Calculated properties

HSE06 ΔSCF on r2SCAN+rVV10 geometries predicts that fluorinated α-Al2O3(0001), with 5.1 terminal F and 5.1 bridging F per nm² (remark: its lab check passed, but had no case like this; its calibration, in a metal, may not carry over) has an Al 2p3/2 core-electron binding energy (CEBE) in the slab interior at ~6 Å depth, referred to vacuum and anchored to one measured line of 82.72 eV.